O-loss channel forming CrCl⁻ in DEA to gaseous CrOCl by CCSD(T)//ωB97X-D3(BJ) (remark: not checked against measurements; some of this molecule's thresholds have a large triples correction; a ground state's spin is unsure) → thermochemical onset at 0 K 4.08 eV
the gas-phase dissociative ionization e⁻ + GeH2(SMe2) → GeH2 + Me2S⁺ + 2 e⁻ by CCSD(T)//ωB97X-D3(BJ) (remark: not checked against measurements) → thermochemical onset at 0 K 9.60 eV
dipolar dissociation (DD) channel e⁻ + RuF3Cl → F⁻ + [RuF2Cl]⁺ + e⁻ (gas phase) by r²SCAN-D4//ωB97X-D3(BJ) (remark: not checked against measurements; a ground state's spin is unsure) → thermochemical onset at 0 K 10.25 eV
NH2⁻ formation from SnF2(NH2)2 by gas-phase DEA with loss of neutral SnF2(NH2) by PBE0-D3(BJ)//ωB97X-D3(BJ) (remark: not checked against measurements) → thermochemical onset at 0 K 2.39 eV
gas-phase dissociative ionization e⁻ + GaH2Ph → GaHPh + H⁺ + 2 e⁻ by r²SCAN-D4//ωB97X-D3(BJ) (remark: not checked against measurements) → thermochemical onset at 0 K 16.96 eV
gas-phase dissociative electron attachment e⁻ + Si2Me6 → SiMe2(SiMe3) + CH3⁻ by r²SCAN-D4//ωB97X-D3(BJ) (remark: not checked against measurements) → thermochemical onset at 0 K 3.55 eV
dissociative electron ionisation of an isolated CrI molecule into Cr⁺, neutral I and 2 outgoing electrons by PBE0-D3(BJ)//ωB97X-D3(BJ) (remark: not checked against measurements; includes a large, rough spin-orbit shift) → thermochemical onset at 0 K 9.67 eV
gas-phase dissociative electron attachment e⁻ + HfCl3(NHtBu) → HfCl3⁻ + NHtBu by B2GP-PLYP-D3(BJ)//ωB97X-D3(BJ) (remark: not checked against measurements) → thermochemical onset at 0 K 3.33 eV
gas-phase ion-pair formation e⁻ + AlMe2(NSi2H6) → AlMe(NSi2H6)⁺ (rearranged) + CH3⁻ + e⁻ by B2GP-PLYP-D3(BJ)//ωB97X-D3(BJ) (remark: not checked against measurements) → thermochemical onset at 0 K 9.63 eV
gas-phase reaction e + SnH2Br → SnH2 + Br⁺ + 2e by ωB97M-V//ωB97X-D3(BJ) (remark: not checked against measurements) → thermochemical onset at 0 K 13.96 eV
SnF(NH2)⁺ + NH2 + 2e⁻ channel in electron ionization of gas-phase SnF(NH2)2 by ωB97M-V//ωB97X-D3(BJ) (remark: not checked against measurements) → thermochemical onset at 0 K 10.18 eV
the gas-phase dissociative electron attachment e⁻ + TaFCl3 → TaCl3 + F⁻ by ωB97M-V//ωB97X-D3(BJ) (remark: not checked against measurements; a ground state's spin is unsure; spin-contaminated) → thermochemical onset at 0 K 2.46 eV
the gas-phase dissociative electron attachment e⁻ + InMe2(nPr) → InMe2 + nPr⁻ by r²SCAN-D4//ωB97X-D3(BJ) (remark: not checked against measurements) → thermochemical onset at 0 K 2.44 eV
the gas-phase dissociative ionization e⁻ + GaH2(OSiMe3) → GaH2 + OSiMe3⁺ (rearranged) + 2 e⁻ by r²SCAN-D4//ωB97X-D3(BJ) (remark: not checked against measurements) → thermochemical onset at 0 K 10.69 eV
the gas-phase dissociative electron attachment e⁻ + LaOF → LaO⁻ + F by CCSD(T)//ωB97X-D3(BJ) (remark: not checked against measurements) → thermochemical onset at 0 K 5.02 eV
the gas-phase dissociative ionization e⁻ + SiFBr2I → SiBr2I + F⁺ + 2 e⁻ by B2GP-PLYP-D3(BJ)//ωB97X-D3(BJ) (remark: not checked against measurements) → thermochemical onset at 0 K 23.59 eV